First-principles data

the cobalt tin silicide CoSnSi (#11) was studied in r²SCAN, where its DOS within ~0.2 eV of E_F equals 0.330 states/eV per atom, its direction-averaged Drude plasma frequency equals 4.231 eV and its direction-averaged ρλ equals 16.98 10⁻¹⁶ Ω m². the tantalum vanadium carbide TaV2C2 (#166) was studied in optB88-vdW (remark: doubtful: it includes the strain energy of another functional's geometry), where its formation enthalpy equals -0.6 eV per atom.